Simulation summary

DFT (PBE) gives a neutral magnesium-site vacancy (V(Mg)) (site 3 of 3) in ordered MgSe₀.₄Te₀.₆ [No. 12] (40-atom host supercell, chemical potentials taken from the elemental phases) an E_form of 2.97 eV.
DFT (PBEsol) gives Ba₂LaSbO₆ [No. 12] a minimum distance between any two atoms of 2.011 Å.
SevenNet-l3i5 (machine-learned potential) predicts that orthorhombic LaScO₃(100) [No. 62] (11.5 Å thick) has an E_surf of 0.99 J m⁻².
HSE06@PBE gives MgZnGa3AlO8 [R3m] a calculated Eg of 4.96 eV.
r2SCAN meta-GGA gives a 2D sheet of titanium tin sulfide (TiSn₂S₆) [No. 12] (2-layer) an EA of 5.89 eV.
WC gives the (11-20) surface of Ga3AlN4 [P3m1] (4.8 Å film) (remark: doubtful: it includes the strain energy of another functional's geometry) an E_surf of 2.11 J m⁻².
PET-OMAD-S (machine-learned potential) predicts that ordered Sn₀.₅SiGe₁.₅N₄ [No. 6] has a V/N of 12.2 A^3/atom.
DFT (PBEsol) gives molybdenum boride (MoB₂) [No. 194] a density of states within about 0.4 eV of the Fermi energy of 0.280 states/eV per atom.
PET-MAD-S 1.6 (machine-learned potential) predicts that CaMgZn₂Sn₂Se₈ [No. 5] (remark: doubtful: the cell and its end members may not have kept one structure) has an alloy formation enthalpy from the Aem2 parent compounds MgZnSnSe₄ and CaZnSnSe₄ of 18.06 meV atom⁻¹.
DFT-LDA gives Ga2Al2SbAs3 [Cm] (remark: doubtful: the gap is so narrow that the bands may be inverted) a hole effective mass (harmonic mean over directions) of 0.084 mₑ.
HSE06@PBE gives the (010) surface of InAl3N4 [Cm] (4.8 Å film) a calculated direct gap Eg,dir of 2.325 eV.
rev-vdW-DF2 gives SnBiSbTe₄ [No. 160] a formation energy of -0.20 eV per atom.
DFT (PBEsol) gives a neutral tin-site vacancy (V(Sn)) (site 1 of 2) in Sn₄Ge₂HfSiO₁₆ [No. 69] (calculated in a cell of 24 atoms) a total spin moment per cell of 4 Bohr magnetons and a largest local magnetic moment (spin contribution) of 0.461 Bohr magnetons.
DFT (PBEsol) gives rhombohedral LiNbO₃(11-20) [No. 161] (10.3 Å thick) an ionisation energy of 6.98 eV.
SevenNet-0 (machine-learned potential) predicts that ordered Al₀.₅Ga₀.₅Sb [No. 21] has a maximum zone-centre phonon frequency ω_max of the modelled cell of 210.4 1/cm.
PET-MAD-S 1.6 (machine-learned potential) predicts that a (001) slab of hafnium tantalum carbide (HfTa₂C₃) [No. 71] (19.2 Å thick) has an E_surf of 3.87 J m⁻².